DFT results

amorphous ternary oxide containing indium and zinc in a mole ratio of 1 to 5, Zn atom (bonded to 4 O; 3.60 Å from the defect) at an O vacancy holding two H (charge 0; as two H on metals; the missing O was bonded to 2 In and 2 Zn; nearest metals Zn at 1.9 Å, In at 2.2 Å, In at 2.5 Å, Zn at 2.7 Å and Zn at 3.6 Å); LAK on r2SCAN geometries (remark: such values missed their lab check; a learned potential made the glass); nuclear quadrupole coupling constant C_Q of ⁶⁷Zn 13.7 MHz
amorphous ternary oxide containing gallium and zinc in a mole ratio of 1 to 5, Zn atom (bonded to 4 O at 1.93 to 2.03 Å), defect-free, quenched sample 7; HSE06 on r2SCAN geometries (remark: such values missed their lab check; a learned potential made the glass); nuclear quadrupole coupling constant C_Q of ⁶⁷Zn 14.6 MHz
In-Ga-Zn oxide (amorphous, 1:1:2 metal atomic ratio), Zn atom (bonded to 5 O; to 4 O without the defect; 2.41 Å from the defect) at interstitial H (charge +1; as a hydroxyl; nearest metals Zn at 2.4 Å, Zn at 2.4 Å, Zn at 2.5 Å, In at 2.7 Å and Zn at 2.8 Å); HSE06 on r2SCAN geometries (remark: such values missed their lab check; a learned potential made the glass; includes a lasting rearrangement of the glass); nuclear quadrupole coupling constant C_Q of ⁶⁷Zn -9.1 MHz
amorphous phase of InGaZnO₄ (270 K/ps quench), Zn atom (bonded to 4 O; 2.63 Å from the defect) at an O vacancy with one H 3.6 Å away (charge -1; as H on metal; the missing O was bonded to 2 In and 1 Ga; the metals nearest to the vacant site are Zn at 1.5 Å, In at 1.9 Å, Zn at 2.1 Å, Zn at 2.6 Å and Ga at 3.0 Å); HSE06 on r2SCAN geometries (remark: such values missed their lab check; a learned potential made the glass; metals trap two of the electrons, and in HSE06 such forms are almost never as stable as charge +1; includes a lasting rearrangement of the glass); nuclear quadrupole coupling constant C_Q of ⁶⁷Zn 36.1 MHz
amorphous ternary oxide containing indium and zinc in a mole ratio of 1 to 2, Zn atom (bonded to 4 O at 1.95 to 2.01 Å), defect-free, quenched sample 5; HSE06 on r2SCAN geometries (remark: such values missed their lab check; a learned potential made the glass); nuclear quadrupole coupling constant C_Q of ⁶⁷Zn 7.4 MHz
In-Ga-Zn oxide (amorphous, 1:3:6 metal atomic ratio), Zn atom (bonded to 3 O and 1 H; to 5 O without the defect; 1.80 Å from the defect) at two interstitial H from a split H2 (charge 0; as one H on metal and a hydroxyl; the metals nearest to either H are Zn at 1.7 Å, Zn at 1.8 Å, Ga at 2.3 Å, Zn at 2.5 Å and In at 2.7 Å); LAK on r2SCAN geometries (remark: such values missed their lab check; a learned potential made the glass; the sign means little, as η is near 1); nuclear quadrupole coupling constant C_Q of ⁶⁷Zn -26.2 MHz
amorphous In-Ga-Zn oxide (In:Ga:Zn = 2:1:3), Zn atom (bonded to 4 O; 2.92 Å from the defect) at an O vacancy with two H 3.6 and 3.9 Å away (charge +2; as one H on metal and a hydroxyl; the missing O was bonded to 1 In and 3 Zn; the metals nearest to the vacant site are Zn at 1.7 Å, Zn at 2.2 Å, Zn at 2.2 Å, In at 2.5 Å and Zn at 3.0 Å); HSE06 on r2SCAN geometries (remark: such values missed their lab check; a learned potential made the glass); nuclear quadrupole coupling constant C_Q of ⁶⁷Zn -18.4 MHz
amorphous ternary oxide containing indium and zinc in a mole ratio of 1 to 3, Zn atom (bonded to 4 O; 3.11 Å from the defect) at interstitial H (charge -1; as H on metal; nearest metals Zn at 1.5 Å, Zn at 1.8 Å, Zn at 2.1 Å, Zn at 2.7 Å and Zn at 3.1 Å); HSE06 on r2SCAN geometries (remark: such values missed their lab check; a learned potential made the glass; usually not the lowest form at this charge; the sign means little, as η is near 1); nuclear quadrupole coupling constant C_Q of ⁶⁷Zn 14.8 MHz
amorphous ternary oxide containing gallium and zinc in a mole ratio of 1 to 2, Zn atom (bonded to 3 O; to 4 O without the defect; 1.96 Å from the defect) at an O vacancy with one H 2.4 Å away (charge -1; as H on metal; the missing O was bonded to 1 Ga and 3 Zn; the metals nearest to the vacant site are Zn at 1.6 Å, Ga at 1.8 Å, Zn at 2.0 Å, Zn at 2.5 Å and Zn at 3.5 Å); r2SCAN meta-GGA (remark: such values missed their lab check; a learned potential made the glass; metals trap two of the electrons, and in HSE06 such forms are almost never as stable as charge +1); nuclear quadrupole coupling constant C_Q of ⁶⁷Zn 17.7 MHz; asymmetry parameter of the nuclear quadrupole interaction 0.54
amorphous ternary oxide containing gallium and zinc in a mole ratio of 1 to 1, Zn atom (with a share of the trapped electrons; neighbours O at 1.96, 2.08 and 2.09 Å; nearest metal Zn at 2.39 Å; 1.78 Å from the defect) at an O vacancy holding one H (charge -1; as H on metal; the missing O was bonded to 1 Ga and 3 Zn; nearest metals Zn at 1.7 Å, Ga at 1.7 Å, Zn at 1.8 Å, Zn at 2.1 Å and Zn at 3.7 Å); LAK on r2SCAN geometries (remark: such values missed their lab check; a learned potential made the glass; it may ionize in a larger cell; metals trap two of the electrons); nuclear quadrupole coupling constant C_Q of ⁶⁷Zn -21.5 MHz; asymmetry parameter of the nuclear quadrupole interaction 0.08
In-Ga-Zn oxide (amorphous, 4:1:1 metal atomic ratio), Zn atom (bonded to 5 O; 3.39 Å from the defect) at an O vacancy (charge +2; the missing O was bonded to 2 In and 1 Zn; nearest metals In at 2.3 Å, Zn at 2.4 Å, In at 2.6 Å, Zn at 2.9 Å and In at 3.1 Å); r2SCAN meta-GGA (remark: such values missed their lab check; a learned potential made the glass); nuclear quadrupole coupling constant C_Q of ⁶⁷Zn 9.3 MHz; asymmetry parameter of the nuclear quadrupole interaction 0.81
In-Ga-Zn oxide (amorphous, 5:1:6 metal atomic ratio), Zn atom (bonded to 4 O; 3.24 Å from the defect) at an O vacancy (charge 0; the missing O was bonded to 1 In and 2 Zn; nearest metals In at 1.3 Å, Zn at 1.7 Å, Zn at 2.7 Å, Zn at 2.8 Å and Zn at 3.2 Å); HSE06 on r2SCAN geometries (remark: such values missed their lab check; a learned potential made the glass; includes a lasting rearrangement of the glass; the sign means little, as η is near 1); nuclear quadrupole coupling constant C_Q of ⁶⁷Zn 38.1 MHz
amorphous ternary oxide containing indium and zinc in a mole ratio of 2 to 1, Zn atom (bonded to 4 O at 1.90 to 2.19 Å), defect-free, quenched sample 3; HSE06 on r2SCAN geometries (remark: such values missed their lab check; a learned potential made the glass); nuclear quadrupole coupling constant C_Q of ⁶⁷Zn 29.3 MHz
In-Ga-Zn oxide (amorphous, 1:2:1 metal atomic ratio), Zn atom (bonded to 4 O; 3.55 Å from the defect) at interstitial H (charge +1; as a hydroxyl; nearest metals Zn at 2.4 Å, Ga at 2.4 Å, In at 2.6 Å, In at 2.6 Å and In at 2.7 Å); LAK on r2SCAN geometries (remark: such values missed their lab check; a learned potential made the glass); nuclear quadrupole coupling constant C_Q of ⁶⁷Zn 16.4 MHz
In-Ga-Zn oxide (amorphous, 1:3:2 metal atomic ratio), Zn atom (bonded to 4 O; 3.35 Å from the defect) at an O vacancy (charge +2; the missing O was bonded to 1 In, 1 Ga and 2 Zn; nearest metals Ga at 1.9 Å, Zn at 2.3 Å, Zn at 2.3 Å, In at 2.8 Å and Zn at 3.4 Å); HSE06 on r2SCAN geometries (remark: such values missed their lab check; a learned potential made the glass); nuclear quadrupole coupling constant C_Q of ⁶⁷Zn -16.2 MHz
amorphous In-Ga-Zn oxide (In:Ga:Zn = 5:1:3), Zn atom (bonded to 4 O; 3.49 Å from the defect) at an O vacancy holding one H (charge +1; as H on metal; the missing O was bonded to 1 In, 1 Ga and 1 Zn; nearest metals Ga at 1.7 Å, Zn at 1.8 Å, In at 2.3 Å, Zn at 3.4 Å and In at 3.5 Å); r2SCAN meta-GGA (remark: such values missed their lab check; a learned potential made the glass); nuclear quadrupole coupling constant C_Q of ⁶⁷Zn -22.6 MHz; asymmetry parameter of the nuclear quadrupole interaction 0.80
amorphous ternary oxide containing indium and zinc in a mole ratio of 5 to 1, Zn atom (bonded to 5 O at 1.94 to 2.25 Å), defect-free, quenched sample 5; HSE06 on r2SCAN geometries (remark: such values missed their lab check; a learned potential made the glass); nuclear quadrupole coupling constant C_Q of ⁶⁷Zn -21.8 MHz
In-Ga-Zn oxide (amorphous, 3:2:1 metal atomic ratio), Zn atom (bonded to 5 O; 3.55 Å from the defect) at an O vacancy (charge 0; the missing O was bonded to 1 In and 2 Ga; nearest metals Ga at 1.5 Å, Ga at 1.7 Å, In at 2.7 Å, Ga at 3.3 Å and Zn at 3.6 Å); HSE06 on r2SCAN geometries (remark: such values missed their lab check; a learned potential made the glass); nuclear quadrupole coupling constant C_Q of ⁶⁷Zn 25.5 MHz